Simulation summary

Within HSEsol, cubic ordered Al0.75Ga0.25Sb (space group P-43m) (remark: doubtful: it includes the strain energy of another functional's geometry) is found to have an energy of mixing ΔE_mix (reference states: GaSb and AlSb, both in space group F-43m) of 2.182 meV per atom.